First-principles data

| crystal | space group | system | functional | remark | surface energy [J/m²] |
|---|---|---|---|---|---|
| Hg₂Zn₃S₄Se(100) | I4̄m2 | film thickness 7.9 Å | DFT-HSE06 | - | 0.31 |
| Ti₄MoC₄(001) | I4/m | film thickness 4.3 Å | HSEsol+SOC | doubtful: it includes the strain energy of another functional's geometry | 2.02 |
| Zr₂W₂C₃(112̄0) | R3̄m | film thickness 7.8 Å | DFT-HSE06 | doubtful: it includes the strain energy of another functional's geometry | 3.13 |
| FrYO₂(112̄0) | P6₃/mmc | film thickness 8.9 Å | DFT-HSE06 | - | 0.54 |
| AuCuSn2 | P-3m1 | (10-10) surface, 11.0 Å film | DFT-r2SCAN | - | 0.73 |
| MnCo4 | I4/m | (100) surface, 8.2 Å film | DFT-r2SCAN | - | 2.38 |
| Fe5O8 | C2/m | (110) surface, 14.3 Å film | DFT-PBEsol | - | 1.14 |
| VW₃CN₃(112̄0) | P3m1 | film thickness 5.7 Å | DFT-HSE06 | doubtful: it includes the strain energy of another functional's geometry | 2.77 |
| TaNbC2 | R3m | (11-20) surface, 9.3 Å film | HSE12s+SOC | doubtful: it includes the strain energy of another functional's geometry | 3.67 |
| Au3Ag4 | Immm | (010) surface, 8.2 Å film | DFT-HSE06 | doubtful: it includes the strain energy of another functional's geometry | 0.92 |
| Ta₂MoN₃(112̄0) | P6̄m2 | film thickness 7.3 Å | DFT-PBEsol | - | 2.78 |
| IrBiSe | P21/c | (001) surface, 9.5 Å film | DFT (LDA) | doubtful: it includes the strain energy of another functional's geometry | 0.90 |
| KRhSe2 | P-3m1 | (10-10) surface, 6.6 Å film | PET-MAD-S 1.6 (machine-learned potential) | - | 0.54 |
| CoIn₂(101) | I4/mcm | film thickness 8.4 Å | DFT-HSE06 | doubtful: it includes the strain energy of another functional's geometry | 0.93 |
| Ba₃RuN₃(0001) | P6₃/m | film thickness 10.9 Å | DFT-HSE06 | doubtful: it includes the strain energy of another functional's geometry | 0.44 |
| BeCN2 | I-42d | (110) surface, 13.6 Å film | r²SCAN+D4 | doubtful: it includes the strain energy of another functional's geometry | 0.44 |
| Sc2NbZn | P4/mmm | (110) surface, 8.7 Å film | DFT-HSE06 | doubtful: it includes the strain energy of another functional's geometry | 1.32 |
| TaIrO₄(001) | C2/m | film thickness 12.7 Å | DFT-r2SCAN | - | 1.31 |
| TiTaB₃(001) | Cmcm | film thickness 6.1 Å | MACE-MPA-0 (machine-learned potential) | - | 3.51 |
| KCl₂(010) | C2/m | film thickness 8.7 Å | DFT (LDA) | doubtful: it includes the strain energy of another functional's geometry | 0.43 |
| Cd₂Zn₃S₄Se(100) | Imm2 | film thickness 7.9 Å | Stillinger-Weber (force field) | - | 1.01 |
| In6HgTe4 | P-1 | (110) surface, 8.1 Å film | DFT-r2SCAN | - | 0.12 |
| Sr₂RhGa(112̄0) | R3m | film thickness 10.7 Å | DFT-HSE06 | doubtful: it includes the strain energy of another functional's geometry | 0.66 |
| NaPoSe₂(001) | I4₁/amd | film thickness 11.9 Å | DFT-HSE06 | doubtful: it includes the strain energy of another functional's geometry | 0.25 |